- amorphous InGaZnO4 (a-InGaZnO4), Ga atom (bonded to 5 O; to 4 O without the defect; 3.57 Å from the defect) at interstitial H (charge -1; as H on metal; nearest metals Zn at 1.7 Å, Ga at 1.7 Å, Ga at 3.1 Å, In at 3.4 Å and In at 3.4 Å): r²SCAN (remark: not checked against measurements; a learned potential made the glass; usually not the lowest form at this charge; includes a lasting rearrangement of the glass; without the cell's charged background, about 0.2 eV higher per unit of positive charge; with the core hole its sign may differ) initial-state Ga 1s binding-energy shift (relative to its element's mean in the defect-free film) -0.07 eV, initial-state Ga 1s binding-energy shift (relative to the same atom without the defect) -0.24 eV
- a-In–Ga–Zn–O with cation ratio In:Ga:Zn = 1:4:1, Ga atom (bonded to 5 O; 3.99 Å from the defect) at interstitial H (charge +1; as a hydroxyl; nearest metals Ga at 2.3 Å, Zn at 2.5 Å, Ga at 2.5 Å, Ga at 2.5 Å and Zn at 2.8 Å): r²SCAN (remark: not checked against measurements; a learned potential made the glass; without the cell's charged background, about 0.2 eV higher per unit of positive charge; with the core hole its sign may differ) initial-state Ga 1s binding-energy shift (relative to its element's mean in the defect-free film) 0.20 eV, initial-state Ga 1s binding-energy shift (relative to the same atom without the defect) 0.08 eV
- amorphous Ga2O3, Ga atom (bonded to 4 O; to 5 O without the defect; 3.89 Å from the defect) at interstitial H (charge -1; as H on metal; nearest metals Ga at 1.6 Å, Ga at 2.3 Å, Ga at 2.6 Å, Ga at 2.7 Å and Ga at 3.1 Å): r²SCAN (remark: not checked against measurements; a learned potential made the glass; usually not the lowest form at this charge; includes a lasting rearrangement of the glass; without the cell's charged background, about 0.2 eV higher per unit of positive charge; with the core hole its sign may differ) initial-state Ga 1s binding-energy shift (relative to its element's mean in the defect-free film) 0.31 eV, initial-state Ga 1s binding-energy shift (relative to the same atom without the defect) 0.01 eV
- a-In–Ga–Zn–O with cation ratio In:Ga:Zn = 1:2:1, Ga atom (bonded to 4 O; 2.49 Å from the defect) at interstitial H (charge +1; as a hydroxyl; nearest metals Zn at 2.3 Å, Ga at 2.5 Å, In at 2.7 Å, Zn at 2.8 Å and Ga at 3.0 Å): r²SCAN (remark: not checked against measurements; a learned potential made the glass; includes a lasting rearrangement of the glass; without the cell's charged background, about 0.2 eV higher per unit of positive charge; with the core hole its sign may differ) initial-state Ga 1s binding-energy shift (relative to its element's mean in the defect-free film) -0.01 eV, initial-state Ga 1s binding-energy shift (relative to the same atom without the defect) -0.01 eV
- a-In–Ga–Zn–O with cation ratio In:Ga:Zn = 2:3:1, Ga atom (bonded to 4 O; 2.77 Å from the defect) at interstitial H (charge +1; as a hydroxyl; nearest metals Ga at 2.4 Å, Ga at 2.5 Å, Ga at 2.8 Å, Ga at 2.8 Å and In at 3.2 Å): r²SCAN (remark: not checked against measurements; a learned potential made the glass; without the cell's charged background, about 0.2 eV higher per unit of positive charge; with the core hole its sign may differ) initial-state Ga 1s binding-energy shift (relative to its element's mean in the defect-free film) -0.04 eV, initial-state Ga 1s binding-energy shift (relative to the same atom without the defect) 0.16 eV
- amorphous indium gallium oxide with an atomic In:Ga ratio of 1:1, Ga atom (bonded to 4 O; 3.57 Å from the defect) at interstitial H (charge +1; as a hydroxyl; nearest metals Ga at 2.5 Å, Ga at 2.7 Å, In at 2.7 Å, In at 2.7 Å and Ga at 2.8 Å): r²SCAN (remark: not checked against measurements; a learned potential made the glass; without the cell's charged background, about 0.2 eV higher per unit of positive charge; with the core hole its sign may differ) initial-state Ga 1s binding-energy shift (relative to its element's mean in the defect-free film) 0.08 eV, initial-state Ga 1s binding-energy shift (relative to the same atom without the defect) 0.07 eV
- a-In–Ga–Zn–O with cation ratio In:Ga:Zn = 1:1:4, Ga atom (with a share of the trapped electrons; neighbours O at 1.98, 2.04, 2.06 and 2.09 Å; nearest metal Zn at 2.57 Å; 1.59 Å from the defect) at an O vacancy (charge 0; the missing O was bonded to 1 In, 1 Ga and 2 Zn; nearest metals Ga at 1.6 Å, Zn at 1.7 Å, In at 2.4 Å, Zn at 2.6 Å and Zn at 3.3 Å): r²SCAN (remark: not checked against measurements; a learned potential made the glass; with the core hole its sign may differ) initial-state Ga 1s binding-energy shift (relative to its element's mean in the defect-free film) 0.32 eV, initial-state Ga 1s binding-energy shift (relative to the same atom without the defect) 0.19 eV
- a-In–Ga–Zn–O with cation ratio In:Ga:Zn = 1:1:2, Ga atom (bonded to 4 O; 2.62 Å from the defect) at interstitial H (charge -1; as a hydroxyl; nearest metals Ga at 2.3 Å, Zn at 2.4 Å, Zn at 2.5 Å, Ga at 2.6 Å and In at 2.8 Å): r²SCAN (remark: not checked against measurements; a learned potential made the glass; metals trap two of the electrons, and in HSE06 such forms are almost never as stable as charge +1; includes a lasting rearrangement of the glass; without the cell's charged background, about 0.2 eV higher per unit of positive charge; with the core hole its sign may differ) initial-state Ga 1s binding-energy shift (relative to its element's mean in the defect-free film) -0.16 eV, initial-state Ga 1s binding-energy shift (relative to the same atom without the defect) -0.22 eV
- a-In–Ga–Zn–O with cation ratio In:Ga:Zn = 1:3:2, Ga atom (with a share of the trapped electrons; neighbours O at 1.84, 1.85 and 1.89 Å; nearest metal Ga at 2.87 Å; 1.67 Å from the defect) at an O vacancy (charge 0; the missing O was bonded to 2 Ga and 1 Zn; nearest metals Ga at 1.6 Å, Ga at 1.7 Å, Zn at 1.8 Å, Ga at 3.7 Å and Zn at 3.9 Å): r²SCAN (remark: not checked against measurements; a learned potential made the glass; with the core hole its sign may differ) initial-state Ga 1s binding-energy shift (relative to its element's mean in the defect-free film) 0.20 eV, initial-state Ga 1s binding-energy shift (relative to the same atom without the defect) 0.45 eV
- a-In–Ga–Zn–O with cation ratio In:Ga:Zn = 3:1:2, Ga atom (bonded to 4 O; 2.03 Å from the defect) at an O vacancy (charge 0; the missing O was bonded to 1 In, 2 Ga and 1 Zn; nearest metals In at 1.7 Å, Ga at 2.0 Å, Zn at 2.1 Å, Ga at 2.2 Å and In at 3.7 Å): r²SCAN (remark: not checked against measurements; a learned potential made the glass; it may ionize in a larger cell; with the core hole its sign may differ) initial-state Ga 1s binding-energy shift (relative to its element's mean in the defect-free film) 0.12 eV, initial-state Ga 1s binding-energy shift (relative to the same atom without the defect) 0.33 eV
- amorphous gallium zinc oxide with an atomic Ga:Zn ratio of 5:1, Ga atom (bonded to 5 O; to 6 O without the defect; 2.12 Å from the defect) at an O vacancy (charge +2; the missing O was bonded to 3 Ga and 1 Zn; nearest metals Ga at 2.1 Å, Ga at 2.3 Å, Ga at 2.8 Å, Zn at 2.9 Å and Ga at 3.1 Å): r²SCAN (remark: not checked against measurements; a learned potential made the glass; includes a lasting rearrangement of the glass; without the cell's charged background, about 0.2 eV higher per unit of positive charge; with the core hole its sign may differ) initial-state Ga 1s binding-energy shift (relative to its element's mean in the defect-free film) 0.48 eV, initial-state Ga 1s binding-energy shift (relative to the same atom without the defect) 0.69 eV